Simulation summary

wurtzite AlN, B–Be defect pair (B_Al–Be_Al), charge 0, spin 1/2, about C1 symmetry, nucleus: N with 4 Al at 1.87 to 1.90 Å, 2.93 Å from the atom with the most spin by HSE06 → isotropic ¹⁴N hyperfine coupling a 1.90 MHz, axial ¹⁴N hyperfine coupling b (A∥ = a + 2b) 1.44 MHz, quadrupole coupling eQVzz/h of ¹⁴N -0.11 MHz, field-gradient asymmetry η 0.88, net spin on the atom (in its Voronoi cell) 0.023 electrons, net s spin on the atom (in its PAW sphere) 0.001 electrons
W2C (P-31m), interstitial Sn by r2SCAN → Bader charge of Sn 0.37 e, magnetic moment of Sn 0 μB, relaxation volume 20.0 Å³, shortest Sn-C distance 2.36 Å, shortest Sn-W distance 2.57 Å